Simulation summary

According to HSE06, the ZnMgLi$_{2}$N$_{2}$(11$\bar{2}$0) surface [R3m] (8.7 Å thick) has a valence band maximum below the vacuum level of 4.4 eV.